r2SCAN+rVV10 run on YMn₂Ge₂ (I4/mmm, No. 139) finished: ρ = 6.40 g cm⁻³, energy above the lowest-energy combination of other phases = -74 meV per atom, cohesive energy = 4.48 eV atom⁻¹, D(E_F) = 0.56 per eV per atom; vs experimental value: density = 6.63 g/cm³ (ThCr2Si2 type, powder, 293 K, from lattice constants, neutron diffraction)
r2SCAN run on Li2ZrN2 (P-3m1) finished: ρ = 4.37 g cm⁻³, energy above the lowest-energy combination of other phases = -114 meV per atom, cohesive energy = 5.00 eV atom⁻¹
r2SCAN+rVV10 run on ZnAl2Te4 (P-4m2) finished: ρ = 4.75 g cm⁻³, cohesive energy = 3.19 eV atom⁻¹; vs experimental value: ZnAl2Te4 (I-4): density = 4.9 g/cm³
r2SCAN run on Pd₃S₄Cl₂ (C2/m, No. 12) finished: ρ = 4.40 g cm⁻³, energy above the lowest-energy combination of other phases = 30 meV per atom, cohesive energy = 3.39 eV atom⁻¹
r2SCAN+rVV10 run on montebrasite (LiAl(PO₄)(OH)) finished: ρ = 3.05 g cm⁻³, energy above the lowest-energy combination of other phases = -27 meV per atom, cohesive energy = 5.43 eV atom⁻¹; vs experimental value: density = 2.99 g/cm³ (montebrasite)
r2SCAN run on Bi₄Co₃MnO₁₂ (P1, No. 1) finished: ρ = 8.13 g cm⁻³, energy above the lowest-energy combination of other phases = 87 meV per atom, cohesive energy = 4.37 eV atom⁻¹, D(E_F) = 0.12 per eV per atom
r2SCAN run on delafossite YCuO₂ (R3̄m, No. 166) finished: ρ = 5.00 g cm⁻³, energy above the lowest-energy combination of other phases = 19 meV per atom, cohesive energy = 6.02 eV atom⁻¹
r2SCAN run on Y₃FeNi₈ (R3̄m, No. 166) finished: ρ = 7.63 g cm⁻³, cohesive energy = 4.80 eV atom⁻¹, D(E_F) = 0.87 per eV per atom
r2SCAN+rVV10 run on NaCl-type tin(II) sulfide finished: ρ = 5.19 g cm⁻³, energy above the lowest-energy combination of other phases = 90 meV per atom, cohesive energy = 3.70 eV atom⁻¹, D(E_F) = 0.01 per eV per atom; vs experimental value: SnS (Pnma): cohesive energy = 682 kJ/mol (heats of formation); SnS (orthorhombic, Pnma): density = 5.08 g/cm³
r2SCAN+rVV10 run on Na₂RuIrO₆ (C2/m, No. 12) finished: ρ = 6.61 g cm⁻³, energy above the lowest-energy combination of other phases = 31 meV per atom, cohesive energy = 4.67 eV atom⁻¹, D(E_F) = 0.32 per eV per atom
r2SCAN run on SrVMnB6 (Imm2), no spin finished: ρ = 4.96 g cm⁻³, cohesive energy = 5.63 eV atom⁻¹, D(E_F) = 0.488 per eV per atom
r2SCAN run on Ca₁₅Sc₂P₃ (R3̄m, No. 166) finished: ρ = 1.78 g cm⁻³, cohesive energy = 2.94 eV atom⁻¹